Calculated properties

Q: What does hybrid DFT (HSE06) give for a vacancy of Ge next to a vacancy of Si in zinc-blende SiGe (F-43m) (an ordered alloy, charge -2, spin 1, about Cs symmetry, nucleus: Ge with 3 Si at 2.41 to 2.42 Å, with the most spin, mean of 2 alike)?
A: The ∫(ρ↑ − ρ↓) dV over the atom's Voronoi cell is 0.320 electrons, the s contribution to the site's PAW-sphere spin magnetisation is 0.058 electrons, the integrated p spin density inside the atomic PAW sphere is 0.134 electrons and the d contribution to the site's PAW-sphere spin magnetisation is 0.001 electrons.

Q: What does PBEsol on HSE06 geometries give for the point defect Co_i in 4H-carborundum (4H polytype, charge 0, spin 1/2, about Cs symmetry, nucleus: Si with 4 C at 1.81 to 1.89 Å, 3.79 Å from the atom with the most spin) (remark: this charge is never the stable one)?
A: The ∫(ρ↑ − ρ↓) dV over the atom's Voronoi cell is 0.010 electrons.

Task: estimate the hybrid DFT (HSE06) result for Al_Si-Au_Si in diamond cubic elemental silicon (Fd-3m, No. 227) (charge +1, spin 1/2, about Cs symmetry, nucleus: Si with 3 Si at 2.33 to 2.37 Å and 1 Au at 2.45 Å, 4.12 Å from the atom with the most spin, mean of 2 alike).
Answer: ∫(ρ↑ − ρ↓) dV over the atom's Voronoi cell 0.075 electrons, s contribution to the site's PAW-sphere spin magnetisation 0.002 electrons, integrated p spin density inside the atomic PAW sphere 0.026 electrons and d contribution to the site's PAW-sphere spin magnetisation 0.003 electrons

Task: estimate the PBEsol on HSE06 geometries result for C on Si's site next to interstitial H in alpha-quartz SiO2 (P3221) (charge 0, spin 1/2, about C1 symmetry, nucleus: Si with 4 O at 1.60 to 1.61 Å, 2.93 Å from the atom with the most spin) (remark: this charge is never the stable one).
Answer: ∫(ρ↑ − ρ↓) dV over the atom's Voronoi cell 0.017 electrons

Task: estimate the PBEsol on HSE06 geometries result for interstitial Fe in wurtzite GaN (P63mc) (charge +3, spin 5/2, about C3v symmetry, nucleus: Ga with 4 N at 1.88 to 2.06 Å and 1 Fe at 2.54 Å, 2.54 Å from the atom with the most spin, mean of 3 alike).
Answer: ∫(ρ↑ − ρ↓) dV over the atom's Voronoi cell 0.006 electrons

Q: What does PBEsol on HSE06 geometries give for the point defect F_O in A-lanthanum sesquioxide (charge 0, spin 1/2, on the O site with 6 La at a mean 2.73 Å, about C3v symmetry, nucleus: La with 7 O at 2.37 to 2.86 Å, with the most spin, mean of 3 alike) (remark: this charge is never the stable one; the defect's images may have set the spin's place)?
A: The ∫(ρ↑ − ρ↓) dV over the atom's Voronoi cell is 0.086 electrons.

Task: estimate the DD-PBE0 on HSE06 geometries result for Fe on Hf's site in monoclinic HfO2 (P21/c) (charge +1, spin 5/2, about C1 symmetry, nucleus: Hf with 7 O at 2.04 to 2.25 Å, 3.13 Å from the atom with the most spin).
Answer: ∫(ρ↑ − ρ↓) dV over the atom's Voronoi cell 0.001 electrons

Q: What does r2SCAN on HSE06 geometries give for the point defect P_Si in β-trisilicon tetranitride (P6_3/m, No. 176) (charge -2, spin 1/2, about C1 symmetry, nucleus: Si with 4 N at 1.72 to 1.75 Å, 2.59 Å from the atom with the most spin) (remark: this charge is never the stable one)?
A: The ∫(ρ↑ − ρ↓) dV over the atom's Voronoi cell is 0.042 electrons.

Task: estimate the hybrid DFT (HSE06) result for Re on Ga's site in InGaZnO4 (P2/m) (Ga and Zn ordered in rows, charge +3, spin 1/2, about Cs symmetry, nucleus: Re with 5 O at 1.79 to 2.08 Å, part of the defect and with the most spin).
Answer: ∫(ρ↑ − ρ↓) dV over the atom's Voronoi cell 0.681 electrons, s contribution to the site's PAW-sphere spin magnetisation 0.007 electrons, integrated p spin density inside the atomic PAW sphere 0.003 electrons and d contribution to the site's PAW-sphere spin magnetisation 0.697 electrons

Task: estimate the PBEsol on HSE06 geometries result for a vacancy of Si next to interstitial H in Si2N2O (Cmc21) (charge -2, spin 1/2, about C1 symmetry, nucleus: Si with 3 N at 1.63 to 1.77 Å and 1 O at 1.67 Å, 4.58 Å from the atom with the most spin).
Answer: ∫(ρ↑ − ρ↓) dV over the atom's Voronoi cell 0.006 electrons

Q: What does r2SCAN on HSE06 geometries give for the point defect Cu_C in cubic carbon (Fd-3m, No. 227) (charge +1, spin 1, about C3v symmetry, nucleus: C with 4 C at 1.49 to 1.56 Å, 2.57 Å from the atom with the most spin, mean of 6 alike)?
A: The ∫(ρ↑ − ρ↓) dV over the atom's Voronoi cell is 0.011 electrons.

Task: estimate the hybrid DFT (HSE06) result for the point defect V_P in cubic gallium monophosphide (charge +2, spin 1/2, about C3v symmetry, nucleus: Ga with 4 P at 2.35 to 2.40 Å, 3.66 Å from the atom with the most spin, mean of 6 alike) (remark: this charge is never the stable one).
Answer: ∫(ρ↑ − ρ↓) dV over the atom's Voronoi cell 0.006 electrons, s contribution to the site's PAW-sphere spin magnetisation 0.002 electrons, integrated p spin density inside the atomic PAW sphere 0.003 electrons and d contribution to the site's PAW-sphere spin magnetisation 0.001 electrons

Task: estimate the hybrid DFT (HSE06) result for interstitial H next to interstitial H in HfSiO4 (I41/amd) (charge -1, spin 1/2, about C2 symmetry, nucleus: Si with 4 O at 1.63 to 1.64 Å, 2.22 Å from the atom with the most spin, mean of 2 alike) (remark: this charge is never the stable one).
Answer: ∫(ρ↑ − ρ↓) dV over the atom's Voronoi cell 0.005 electrons, s contribution to the site's PAW-sphere spin magnetisation -0.001 electrons, integrated p spin density inside the atomic PAW sphere -0.001 electrons and d contribution to the site's PAW-sphere spin magnetisation 0.002 electrons

Task: estimate the hybrid DFT (HSE06) result for the point defect V_O in zircon (ZrSiO4) (charge -1, spin 1/2, about Cs symmetry, nucleus: Zr with 7 O at 2.21 to 2.37 Å, with the most spin).
Answer: ∫(ρ↑ − ρ↓) dV over the atom's Voronoi cell 0.684 electrons, s contribution to the site's PAW-sphere spin magnetisation 0.059 electrons, integrated p spin density inside the atomic PAW sphere -0.002 electrons, d contribution to the site's PAW-sphere spin magnetisation 0.499 electrons and f-orbital spin population in the atom's PAW sphere 0.001 electrons